Calculated properties

r²SCAN+SOC run on HfTa2Al2 (P4/mbm) finished: density of states within about 0.2 eV of the Fermi level = 0.495 states/eV per atom
PET-MAD-S 1.6 (machine-learned potential) run on Tl2SeI4 (I4/mmm) finished: lowest optical phonon at the zone centre (negative if imaginary) = 31.72 cm⁻¹
DFT-r2SCAN run on Pd8As2P (C2/m) finished: lattice constant a = 14.70 Å, lattice constant b = 4.095 Å, lattice constant c = 5.898 Å, density = 10.30 g/cm³, mean distance to the nearest neighbour = 2.425 Å, β of the conventional cell = 110.5 °
DFT (LDA) run on MnCa5P4 (Cm) (remark: not the ground state) finished: largest spin moment on one atom = 3.969 μB
DFT-PBEsol run on TiBaO3 (C2221), hafnium replacing barium (site 1 of 2), 1 in every 6 substituted finished: substitution energy = 2.07 eV
DFT-HSE06 run on In6Zr5Y (Immm), (0 0 1) surface plane, film thickness 20.0 Å (remark: doubtful: it includes the strain energy of another functional's geometry) finished: surface energy = 1.44 J/m²
PET-OMat-S (machine-learned potential) run on Co4Fe (P-3m1) finished: shear modulus (Hill average) = 65.21 GPa, Young's modulus (Hill average) = 140.1 GPa, elastic constant C11 = 200.2 GPa, elastic constant C12 = 72.70 GPa, elastic constant C13 = -31.21 GPa, elastic constant C33 = 123.3 GPa
WC run on Au4Cs4I7Br5 (Cmm2) (remark: doubtful: it includes the strain energy of another functional's geometry) finished: energy of mixing from CsAuBr3 and CsAuI3 in the I4/mmm structure = -0.921 meV/atom
DFT-PBEsol run on V7W2Mo2 (C2/m), (100) surface, 10.8 Å film finished: density of states within about 0.2 eV of the Fermi level = 1.141 states/eV per atom
DFT-HSE06 run on NaMn3O6 (C2/m), (010) surface, 12.6 Å film finished: theoretical band gap = 1.22 eV
AM05 run on Ge7Si (Pm), neutral Ge vacancy (site 2 of 7), 32-atom cell, Si-rich (remark: doubtful: it includes the strain energy of another functional's geometry) finished: formation energy = 2.45 eV
DFT-r2SCAN run on CuAuLa2, film, in (110) orientation,, thickness ≈ 8 Å, indices referred to the ordered cell, Hg substituted for the outermost Au finished: density of states within about 0.2 eV of the Fermi level = 0.793 states/eV per atom
SG4 run on Zn7AuY2 (C222), aluminum replacing zinc (site 2 of 5), 1 in every 21 substituted (remark: doubtful: it includes the strain energy of another functional's geometry) finished: substitution energy = -0.39 eV
DFT-r2SCAN run on IrFe3 (R-3m), neutral vacancy on the iridium sublattice, 32-atom supercell, Fe-rich conditions finished: formation energy = 1.98 eV
DFT-HSE06 run on ZnCd5S2Se4 (Cm), neutral vacancy on the cadmium sublattice (site 3 of 5), cell size N_atoms = 36 (remark: doubtful: the run may have ended in a false, metastable or unconverged electronic or spin state) finished: theoretical widest gap near the Fermi level = 1.834 eV, theoretical gap between filled and empty levels = 0.000 eV
DFT-PBEsol run on MgZr2Ir3 (P4/mmm), Ni substituting for Ir (next to 6 Ir, 4 Mg and 4 Zr), 1 in 12 finished: substitution energy = 0.82 eV